DFT results

Calculations on CHCHC(ads) → CCHC(ads) + H(ads) on the Rh(111) surface with r2SCAN+rVV10//rev-vdW-DF2 (remark: not checked against measurements; the slab's lower magnetic state isn't used) yield a ΔE_rxn (species adsorbed separately) of 0.19 eV.

Calculations on splitting of chemisorbed or physisorbed Al(CH3)3 into Al(CH3)2* + CH3* on aluminum-terminated θ-CuAl2(001) with optB88-vdW//rev-vdW-DF2 (remark: this method puts whole depositions too far uphill) yield a ΔE_rxn (species adsorbed separately) of -0.02 eV.

With RPBE//rev-vdW-DF2, we obtain for the reaction cyclo[CH(SiCl3)CHCHCHCH]* → cyclo[CH(SiCl2)CHCHCHCH]* + Cl* on Ni/Si-terminated NiSi(010) (axes b < a < c) (remark: not checked against measurements) a ΔE_rxn (species adsorbed separately) of -0.52 eV.

With RPBE//rev-vdW-DF2, we obtain for the reaction Ir(CH2CHCHCH2)(Cp)* → Ir(cyclo[CCHCHCHCH])(CH2CHCHCH2)* + H* on Ir(211) (remark: this method puts whole depositions too far uphill) a ΔE_rxn (species adsorbed separately) of -2.00 eV.